Simulation summary

Compound  Functional  Remark  Thermodynamic threshold energy at 0 K [eV]
the gas-phase dissociative ionization e⁻ + In(SiH3) → In + SiH3⁺ + 2 e⁻  r2SCAN-D4//ωB97X-D3(BJ)  not checked against measurements  10.26